| crystal | symmetry | theory | result |
|---|---|---|---|
| FrGdSe4 | P4/nbm | r2SCAN+rVV10 | hole mass (in the ab plane) 0.35 m_e |
| Li3BP2O8 | P-1 | r2SCAN | hole mass (at 10° from the normal to the ac plane) 6.5 m_e; hole mass (at 13° from [101]) 7.4 m_e; hole mass (at 14° from [10−1]) 20 m_e |
| PSe | P21/c | r2SCAN+rVV10 | hole mass (at 4° from the normal to the ab plane) 3.2 m_e; hole mass (along b) 3.9 m_e; hole mass (at 4° from a) 5.0 m_e |
| Sr3CaNp2N6 | C2/m | r2SCAN | hole mass (at 4° from the normal to the ab plane) 7.6 m_e; hole mass (along b) 22 m_e; hole mass (at 4° from a) 41 m_e |
| CuSeO3 | P21/m | r2SCAN+rVV10 | hole mass (along b) 3.1 m_e; hole mass (along a) 5.9 m_e |
| MgCdO2 | R3m | r2SCAN | hole mass (in the ab plane) 1.6 m_e; hole mass (along c) 26 m_e |
| Sr2YSbO6 | R-3 | r2SCAN | hole mass (in the ab plane) 3.1 m_e; hole mass (along c) 3.6 m_e |
| BHSe | C2/m | r2SCAN+rVV10 | hole mass (along b) 0.30 m_e; hole mass (at 3° from c) 3.5 m_e; hole mass (at 3° from the normal to the bc plane) 3.7 m_e |